formula	symmetry	case	theory	remark	result
clean aluminum (111) surface	-	ordered monolayer of the carboxylic acid C13H10O2 (R-COOH → RCOO* + ½ H2, R = biphenyl-4-yl), grafting density 4.84 molecules/nm², 2 per simulation cell	r2SCAN+rVV10 on rev-vdW-DF2 geometries	not checked against measurements; a thicker slab binds a little more weakly	energy change per molecule on reaction of the gas with the uncoated surface (negative if energy is released) -2.54 eV
amorphous In-Ga-Zn oxide (In:Ga:Zn = 5:1:3)	-	In atom (bonded to 5 O; 3.42 Å from the defect) at two interstitial H from a split H2 (charge 0; as one H on metal and a hydroxyl; the metals nearest to either H are Zn at 1.7 Å, Zn at 2.0 Å, In at 2.5 Å, In at 2.6 Å and In at 2.6 Å)	HSE06 on r2SCAN geometries	such values missed their lab check, which had only other elements; a learned potential made the glass	C_Q(¹¹⁵In) -356 MHz
amorphous Ga2O3	-	O atom (bonded to 3 Ga; 2.63 Å from the defect) at an O vacancy (charge +2; the missing O was bonded to 3 Ga; nearest metals Ga at 2.1 Å, Ga at 2.1 Å, Ga at 2.2 Å, Ga at 3.1 Å and Ga at 3.1 Å)	HSE06 on r2SCAN geometries	such values missed their lab check; a learned potential made the glass	¹⁷O QCC (C_Q) 6.83 MHz
Zn4SeS3	No. 215	magnesium-on-zinc substitution, ordered alloy	DD-RSH-CAM	-	distance between Mg and its nearest neighbor S in the 0 charge state 2.40 angstrom; off-centre displacement of the Mg atom at charge 0 0.02 angstrom
hydroxylated m-HfO2(-111) with 2.3 terminal OH, 2.3 bridging OH and 2.3 H2O per nm²	-	S atom (in SH; bonded to H, and to Hf of the surface; accepting 2 H bonds from O) of reacted H2S (split into SH (on Hf) and H (on O)), adsorbate coverage of 0.76 per nm²	PBEsol ΔSCF on r2SCAN+rVV10 geometries	its lab check passed, but had no case like this; other products may be lower	E_B(S 2p3/2) (adsorbate-free surface E_vac = 0, calibrated to one experimental line) 166.40 eV
an adlayer of Cp on Rh(100)	-	1.82 nm² cell	optB88-vdW//rev-vdW-DF2	not checked against measurements; a forced packing, past saturation	adsorbate formation energy averaged over the layer, 3.9 nm⁻², with chemical potentials set by CH4(g) and H2(g) 4.25 eV
α-AlF3(01-12), five-coordinated site	-	ligand transfer F* + SiCl3(CH3) → Cl* + SiFCl2(CH3), which hands Cl to a top Al atom (originally bonded to 5 F), lateral cell area of 1.92 nm²	ωB97M-V//r2SCAN+rVV10	not checked against measurements; the ligand ends on another atom	reaction energy from the most strongly bound state found to the separated products 1.36 eV
gas-phase dissociative electron attachment e⁻ + La(NH2)(NMe2)2 → La(NH2)(NMe2) + NMe2⁻	-	-	CCSD(T)//ωB97X-D3(BJ)	not checked against measurements	minimum energy thermochemically required for the reaction at 0 K 2.97 eV
amorphous In-Zn-O with In:Zn = 1:5	-	In atom (bonded to 5 O at 2.10 to 2.21 Å), defect-free, melt-quenched sample 4	r2SCAN with semicore states	such values missed their lab check, which had only other elements; a learned potential made the glass	C_Q(¹¹⁵In) 298 MHz
ZrN	Fm-3m	In on N's site, rich limits set by the pure elements or spontaneous vacancies, ignoring other compounds	PBEsol on r2SCAN geometries	not checked against measurements	dissolution energy of In from bulk In (Zr-rich) 6.87 eV; dissolution energy of In from bulk In (N-rich) 9.84 eV
antiparallel bilayer of WGe2N4 midway between AbBcBbA BaAcAaB and AbBcBbA CbBaBbC stacking	-	stacking notation starts at the bottom, capitals mark anions	r2SCAN+rVV10	not checked against measurements	energy relative to AbBcBbA BaAcAaB stacking 42.48 meV per unit cell; distance from the top atomic plane of the lower layer to the bottom atomic plane of the upper layer 2.945 angstrom
tetragonal P4mm PbTiO3(001) slab between two Ru-terminated RuAl(001) contacts held at the same potential	-	16 cation-plane slab terminated by TiO2 at the bottom and PbO at the top, RuAl electrodes (CsCl structure type) strained in-plane to the film, abrupt interfaces, single domain, P up (away from the bottom interface)	r2SCAN+rVV10	not checked against measurements	mean out-of-plane polar cation–anion displacement δ_z in the bulk crystal 0.41 angstrom
non-crystalline TiSi2O6	-	one CH4 molecule, at the minimum-energy site of one simulation cell, centre 3.2 Å from the closest atom of the guest-free glass, closest contact H···O = 2.72 Å	r2SCAN+rVV10	not checked against measurements; a learned potential made the glass	E_sol (vs. free gas, < 0 if bound) -0.39 eV; ZPE correction to the solution energy 0.04 eV
bare Si(100), with buckled dimers (p(2×2))	-	one impact of a neutral 25 eV Cl atom, incident along the normal, on a line that passes 1.79 Å from Si at the top and 0.84 Å from Si 1.4 Å below the top, slab at 0 K	RPBE on r2SCAN geometries	not checked against measurements; not converged with the k-mesh; one trajectory, not a mean; too near zero to tell its sign	ΔE_lasting = E(relaxed slab with Cl) + E(whatever left it, at rest) − E(untouched slab) − E(free Cl) -0.04 eV
H interstitial near the polar-face interfaces of SiO2 on 4H-SiC, model 3	-	3.1 Å past interface 1 into amorphous SiO2 on the 4H-SiC(0001) Si face, bonds to 1 O when charged +1, to 1 Si when charged -1	HSE	one site in one model	total spin magnetisation in charge state -1 0.00 μB; closest-neighbor bond length of the H atom, to Si, charge state -1 1.450 angstrom; intrinsic atomic orbital (IAO) partial charge of H in charge state -1 -0.18 e
hydroxylated bixbyite In2O3(111), with 3.4 bridging OH per nm²	-	reaction O-H* + InI3 → O-InI2* + HI (first ligand exchange), 1.78 nm² cell	RPBE//r2SCAN+rVV10	r2SCAN+rVV10 missed its lab check on barriers; a barrierless path may exist; a lower path may exist; no saddle was found	forward reaction barrier from the adsorbed state 1.52 eV
magnesium oxide (MgO)	No. 225	hydrogen interstitial, spin magnetic moments of 0 and 1 μB in charge states +1 and 0, respectively	HISS	one charge is never the lowest (negative U); such values missed their lab check	E_rel (q = +1, from the q = 0 geometry) 4.41 eV
amorphous Ga-Zn-O with Ga:Zn = 1:2	-	Zn atom (bonded to 4 O; to 5 O without the defect; 2.42 Å from the defect) at an O vacancy (charge +2; the missing O was bonded to 1 Ga and 3 Zn; nearest metals Ga at 2.1 Å, Zn at 2.3 Å, Zn at 2.4 Å, Zn at 2.5 Å and Zn at 3.2 Å)	r²SCAN	such values missed their lab check; a learned potential made the glass; the sign means little, as η is near 1	⁶⁷Zn quadrupole coupling C_Q (eQV_zz/h) -23.7 MHz; EFG asymmetry parameter η 1
wurtzite gallium nitride	No. 186	oxygen-indium pair (O_N–In_Ga), charge +1, atom: N with 3 Ga at 1.93 to 1.94 Å and 1 In at 2.09 Å, 2.1 Å from the defect	HSE06 ΔSCF on r2SCAN geometries	such values missed their lab check	change in nitrogen 1s binding energy from its perfect-crystal value 0.34 eV
zinc-blende gallium phosphide	-	silver-on-gallium substitution, spin magnetic moments of 3 and 2 μB in charge states +1 and 0, respectively	HSE	the spin is unsure; such values missed their lab check	free-to-bound emission linewidth at 0 K (electron capture in charge state +1) 0.13 eV
LaCl3(10-10) slab	-	top La atom (originally bonded to 8 Cl) carrying 1 C2H5 (the surface has 1 Cl fewer), lateral cell area of 1.96 nm²	r2SCAN+rVV10	-	atomic charge of La from Bader analysis 2.10 e; total ligand charge from Bader analysis -0.54 e; La atom outward displacement -0.05 angstrom; d_min(La–surface) 2.90 angstrom; CN of La to the surface (remaining bonds, excluding ligands) 7
β-Si3N4 (0001) with 6.0 NH2 and 6.0 NH per square nanometre, in which 6.0 NH2 per square nanometre have been exchanged for Cl	-	one impact of a neutral 50 eV Ar atom, incidence normal to the surface, impact site 0.1 Å from the uppermost Si atom, passing 1.00 Å from Cl sitting 1.7 Å above the top and 0.10 Å from Si sitting 0.1 Å below the top, target at 0 K, depths relative to the host's topmost atom, positive down	r2SCAN molecular dynamics	one trajectory, not a mean	potential energy change at 0.8 fs -0.01 eV; potential energy change at 5 fs 0.09 eV; potential energy change at 9.2 fs 1.06 eV; potential energy change at 13.4 fs 6.11 eV; potential energy change at 18.8 fs 16.18 eV; potential energy change at 25.3 fs 7.61 eV
reactant complex of the gas-phase abstraction Rh(MeCp)(chd) + H → Rh(cyclo[CH2CHCHCHCHCH])(MeCp) + H2	-	doublet; chd: 1,3-cyclohexadiene	ωB97X-D3(BJ)	-	interatomic distance R(C-H) for the bond cleaved during the reaction 1.10 angstrom; Mayer bond order for the carbon–hydrogen bond that undergoes cleavage in the reaction 0.92; interatomic distance for the H-H bond made in the reaction 2.20 angstrom; H–H Mayer bond order (bond formed in the reaction) 0.00
wet-etch step in which aqueous F⁻ breaks the Si-Br bond of Si(SiH3)3-Br (a model cluster for silicon previously etched with a halogen)	-	2 additional explicit H₂O, etchant at 1 mol L⁻¹, associative reaction path	ωB97M-V/SMD//B3LYP-D4	this method missed its lab check; rough, as its top isn't a saddle	Gibbs energy of activation at 25 °C taken as the largest increase from the reactants or any preceding minimum 26.1 kJ/mol; per-bond log10 TST rate (rate in s⁻¹) for 1 M etchant at T = 25 °C 8.2
the reaction SiH3* → SiH2* + H* on Si-terminated IrSi(011) (axes b < a < c) precovered with 15.3 Si per nm²	-	1.57 nm² cell	harmonic transition-state theory on r2SCAN+rVV10//rev-vdW-DF2	the same calculation in rev-vdW-DF2 missed its lab check on clean surfaces' barriers; the surface itself rearranges; the layer is metastable	log10 of the reverse rate coefficient in s⁻¹ per surface site at 300 °C, for unit coverages of the reacting species -0.3
hexagonal lanthana	No. 164	germanium-on-lanthanum substitution, spin magnetic moments of 0 and 1 μB in charge states -1 and -2, respectively	HSE	one charge is never the lowest (negative U); one vibration describes it poorly; from an extrapolated curve; such barriers missed their lab check, and real ones can be far lower	classical thermal barrier for electron capture from the 1D configuration-coordinate model, starting charge state -1 0.43 eV; Marcus electron-capture barrier, q = -1 0.29 eV
aqueous conversion of [Sn(C3H4N2)2(H2O)3]²⁺ (roughly square pyramidal, singlet, ligand bound by 2 ring N, protonated at ring N ×2) to [Sn(C3H4N2)2(H2O)2]²⁺ (seesaw, singlet, ligand bound by 2 ring N, protonated at ring N ×2)	-	balanced by liquid water; ligand, in any protonation state: pyrazole	LC-ωPBE-D3(BJ)/SMD//B3LYP-D4 with no outer waters	not checked against measurements	standard Gibbs free energy change at 25 °C -8.9 kJ/mol
the reaction SiHCl3* → SiCl3* + H* on Si-terminated NiSi2(111) precovered with 7.8 CO per nm²	-	1.15 nm² cell	RPBE//rev-vdW-DF2	the layer has a lower arrangement that the search missed; counts from the reactant's rearranged layer; the top may be too high, as its layer is in a higher form than the reactant's; the layer is metastable; only an estimate, as no saddle converged; it binds differently on the clean surface	change in transition-state energy from the clean surface, with both energies relative to the gas 0.34 eV
amorphous In-Ga-Zn oxide (In:Ga:Zn = 1:3:2)	-	O atom (of a hydroxyl; neighbours Zn at 2.03 Å (which has 4 O), In at 2.22 Å (5 O), Ga at 2.27 Å (5 O); H at 0.975 Å; 0.98 Å from the defect) at interstitial H (charge +1; as a hydroxyl; nearest metals Zn at 2.2 Å, Zn at 2.4 Å, In at 2.6 Å, Zn at 2.6 Å and Ga at 2.9 Å)	LAK ΔSCF on r2SCAN geometries	a learned potential made the glass; without the cell's charged background, about 0.2 eV higher per unit of positive charge	oxygen 1s core-level binding energy minus its mean value in the film without defects 1.18 eV
gaseous Si(iBu)F2	-	name: difluoro(isobutyl)silicon	binary-encounter-Bethe (BEB) theory on G0W0 levels//ωB97X-D3(BJ)	this method missed its lab check	total electron-impact ionization cross section at the peak 16.1 Å²
transition state for diffusion of N into the Si/Ti-terminated C54-TiSi2(131) surface	-	axes a < b < c, the most weakly bound atom of an adsorbed layer of 5.4 N atoms/nm² (4 per cell), with the others left on the surface, between its most stable site on the surface and that up to 2.15 Å deep	rev-vdW-DF2	-	height of the nitrogen atom over the uppermost atoms of the pristine surface -0.89 angstrom; nearest-neighbor N–Si distance 1.74 angstrom; nearest-neighbor N–Ti distance 1.91 angstrom; distance from N to its nearest N neighbor in the adlayer 2.82 angstrom; q_Bader(N) -1.71 e
Lu-doped polar orthorhombic HfO2 (Pca2₁) with Lu on 6.25% of cation sites and charge-compensating vacancies on 1.56% of O sites	-	film orientation (111), biaxial strain -2%, alloy model: one Hf30Lu2O63 SQS, domain state: single, tensor axes: 1 = long axis, 3 = P direction from the fluorite reference	r²SCAN	not checked against measurements	stiffness matrix element C44 93 GPa; stiffness matrix element C55 92 GPa; stiffness matrix element C66 131 GPa